With HSE06, we obtain for cubic CuInSn (space group F-43m, no. 216) a density of electronic states g(E) within roughly 0.2 eV on either side of the Fermi level of 0.307 states/eV per atom and an average vF of 13.69 10⁵ m/s. With r²SCAN, we obtain for TaNbCo4 (space group P-3m1) (P-3m1 order with 38% unlike pairs) a volume of 12.9 A^3/atom. With PBEsol, we obtain for rhombohedral In6GaSb7 (space group R3, no. 146) a volume of 33.7 A^3/atom. With DSH, we obtain for triclinic C6H16Al2Cl4N2 (space group P-1, no. 2) (1 GPa) a calculated lowest direct band-gap energy E_dir of 9.470 eV. Calculations on monoclinic Al3GaPAs3 (space group Cm, no. 8) with PBEsol yield a calculated lowest direct band-gap energy E_dir of 1.491 eV. Calculations on rhombohedral BaBi2Sc2Se7 (space group R32, no. 155) with LDA yield a calculated bandgap of 1.98 eV. Calculations on orthorhombic CuCd2GaTe4 (space group Pmn21, no. 31) with LDA (remark: doubtful: it includes the strain energy of another functional's geometry) yield a formation energy from the elements of -0.24 eV/atom. With GAM, we obtain for tetragonal CoNi6Sb (space group P4/mmm, no. 123) (+1% (110) biaxial strain) a total magnetic moment per atom of 0.56 μB/atom. Calculations on rhombohedral In2Ga5N7 (space group R3m, no. 160) with MACE-MPA-0 (machine-learned potential) yield a VRH shear modulus G of 71.84 GPa, a Hill Young's modulus EH of 183.4 GPa, an elastic constant C11 of 258.7 GPa, an elastic constant C12 of 82.55 GPa, an elastic constant C13 of 61.44 GPa and an elastic constant C33 of 303.1 GPa. Calculations on tetragonal LuNb2Al4 (space group I4/mmm, no. 139) (+2% (001) biaxial strain) with PBEsol yield a volume of 18.3 A^3/atom. With SevenNet-0 (machine-learned potential), we obtain for Y3Co7Pd2 (space group R-3m) a lowest Γ-point phonon frequency excluding acoustic modes (imaginary reported as negative) of 67.30 cm-1. Calculations on monoclinic Ti6C3N2 (space group C2/m, no. 12) with SevenNet-l3i5 (machine-learned potential) yield a lowest Γ-point phonon frequency excluding acoustic modes (imaginary reported as negative) of 212.0 cm-1. With PBEsol, we obtain for ScHf2NbO8 (space group I-4m2) (on the lattice of AlHf2NbO8) a reciprocal of the direction-averaged inverse hole effective mass of 2.873 m0. Calculations on trigonal CaSnTeO6 (space group P312, no. 149) (+3% uniaxial deformation along [1-100], cell otherwise fixed) with HSE06 yield an electron effective mass m* of 0.40 m0. With SOGGA, we obtain for Ba3Fe3Si2TaO14 (space group P321) (spins up-up-down) a largest atomic spin magnetic moment of 3.881 μ_B and a total energy with respect to the ferromagnetically initialised state of -56.62 meV per Fe atom. Calculations on cubic Mg2NiCd (space group Fm-3m, no. 225) (keeping the Mg2NiCu lattice) with LDA yield a density of electronic states g(E) within roughly 0.2 eV on either side of the Fermi level of 0.327 states/eV per atom, an average vF of 9.479 10⁵ m/s, a largest atomic spin magnetic moment of 0.000 μ_B, an elastic constant C11 of 173.7 GPa, an elastic constant C12 of 143.0 GPa and an elastic constant C44 of 88.47 GPa.